First-principles data

anatase-phase TiO2 in which 1 Ba and 2 Ta replace Ti atoms in a cell of 16 formula units, most stable of the configurations tested, unstressed, P1 space group, axes in the ideal anatase setting with a ≤ b by PBEsol (remark: the same calculation in PBEsol on the r2SCAN+rVV10 structure missed its lab check) => ion-clamped dielectric constant in the a direction 6.06, high-frequency relative permittivity ε∞ in the b direction 6.12, clamped-ion dielectric constant in the c direction 5.52
KTaO3 perovskite, biaxially strained (001) film, ε = +2%, Amm2 structure, pseudocubic axes apc ≤ bpc by PBEsol on r²SCAN+rVV10 geometries (remark: this method missed its lab check) => ion-clamped dielectric constant in the a direction 5.01, high-frequency relative permittivity ε∞ in the b direction 5.01, clamped-ion dielectric constant in the c direction 5.27
anatase TiO2 with 1 Gd for Ti and 1 interstitial H in 8 formula units, lowest arrangement found, stress-free, space group P1, the ideal anatase cell's axes a ≤ b by PBEsol (remark: the same calculation in PBEsol on the r2SCAN+rVV10 structure missed its lab check) => ion-clamped dielectric constant in the a direction 5.90, high-frequency relative permittivity ε∞ in the b direction 6.23, clamped-ion dielectric constant in the c direction 5.65
RP-structured Ca4Zr3O10, SG P21/c, stress = 0, ideal RP axes a ≤ b by PBEsol (remark: the same calculation in PBEsol on the r2SCAN+rVV10 structure missed its lab check; the Ruddlesden-Popper cell can't hold tilts that may lower it) => ion-clamped dielectric constant in the a direction 4.46, high-frequency relative permittivity ε∞ in the b direction 4.46, clamped-ion dielectric constant in the c direction 4.37
perovskite SrTiO3 with 2 Nd for Sr and 1 Sr vacancy in 4 formula units, lowest arrangement found, stress-free, space group Cm, pseudocubic axes a ≤ b ≤ c by LDA (remark: the same calculation in PBEsol on the r2SCAN+rVV10 structure missed its lab check) => ion-clamped dielectric constant in the a direction 6.36, high-frequency relative permittivity ε∞ in the b direction 6.30, clamped-ion dielectric constant in the c direction 6.35
Ruddlesden-Popper Sr4Ti3O10, (001) film at +2% biaxial strain, space group Aea2, the ideal Ruddlesden-Popper cell's axes a ≤ b by PBEsol on r²SCAN+rVV10 geometries (remark: this method missed its lab check) => ion-clamped dielectric constant in the a direction 5.40, high-frequency relative permittivity ε∞ in the b direction 5.40, clamped-ion dielectric constant in the c direction 5.45
B1 MgO with 1 substitutional Be on the Mg sublattice per 16-formula-unit supercell, (001) film clamped to the lattice of NbN, space group Cm, pseudocubic axes a ≤ b by LDA (remark: the same calculation in PBEsol on the r2SCAN+rVV10 structure missed its lab check) => ion-clamped dielectric constant in the a direction 3.25, high-frequency relative permittivity ε∞ in the b direction 3.25, clamped-ion dielectric constant in the c direction 3.10
BaSnO3 perovskite, (111)-oriented film under -2% biaxial strain, space group C2/c, pseudocubic setting with a ≤ b ≤ c by PBEsol (remark: the same calculation in PBEsol on the r2SCAN+rVV10 structure missed its lab check; its symmetry isn't settled) => ion-clamped dielectric constant in the a direction 4.84, high-frequency relative permittivity ε∞ in the b direction 4.84, clamped-ion dielectric constant in the c direction 4.82
PrAlO3 perovskite, fully optimized at 0 GPa, space group R-3c, pseudocubic axes chosen so that a ≤ b ≤ c by PBEsol (remark: the same calculation in PBEsol on the r2SCAN+rVV10 structure missed its lab check) => ion-clamped dielectric constant in the a direction 4.65, high-frequency relative permittivity ε∞ in the b direction 4.66, clamped-ion dielectric constant in the c direction 4.66
r-TiO2 (rutile phase), (001) layer strained 50% of the way to a lattice match with SnO2, symmetry I-4, ideal rutile parent-cell axes, a ≤ b by PBEsol (remark: the same calculation in PBEsol on the r2SCAN+rVV10 structure missed its lab check) => ion-clamped dielectric constant in the a direction 6.75, high-frequency relative permittivity ε∞ in the b direction 6.75, clamped-ion dielectric constant in the c direction 8.56
oxygen-deficient Sc-doped rutile TiO2 (2 Ti-site Sc and 1 O vacancy in 8 f.u.), most stable configuration found, (101)-oriented film pseudomorphic on MoO2, P1 symmetry, axes of the ideal rutile cell by PBEsol on r²SCAN+rVV10 geometries (remark: this method missed its lab check) => ion-clamped dielectric constant in the a direction 5.49, high-frequency relative permittivity ε∞ in the b direction 5.75, clamped-ion dielectric constant in the c direction 6.40
anatase TiO2 with 1 Be for Ti and 2 interstitial H in 8 formula units, lowest arrangement found, stress-free, space group P1, the ideal anatase cell's axes a ≤ b by PBEsol (remark: the same calculation in PBEsol on the r2SCAN+rVV10 structure missed its lab check) => ion-clamped dielectric constant in the a direction 6.37, high-frequency relative permittivity ε∞ in the b direction 5.86, clamped-ion dielectric constant in the c direction 5.58
TiO2 anatase, (101)-oriented film under +1% biaxial strain, space group C2/m, axes of the ideal anatase cell by LDA (remark: the same calculation in PBEsol on the r2SCAN+rVV10 structure missed its lab check) => ion-clamped dielectric constant in the a direction 6.99, high-frequency relative permittivity ε∞ in the b direction 6.80, clamped-ion dielectric constant in the c direction 6.30
perovskite SrTiO3 with 1 C for Ti in 8 formula units, stress-free, space group P1, pseudocubic axes a ≤ b ≤ c by PBEsol on r²SCAN+rVV10 geometries (remark: this method missed its lab check) => ion-clamped dielectric constant in the a direction 5.40, high-frequency relative permittivity ε∞ in the b direction 5.44, clamped-ion dielectric constant in the c direction 5.41
r-TiO2 (rutile phase), (110) film clamped to the lattice of MoO2, space group Imma, the ideal rutile cell's axes a ≤ b by LDA (remark: the same calculation in PBEsol on the r2SCAN+rVV10 structure missed its lab check) => ion-clamped dielectric constant in the a direction 6.48, high-frequency relative permittivity ε∞ in the b direction 6.48, clamped-ion dielectric constant in the c direction 8.28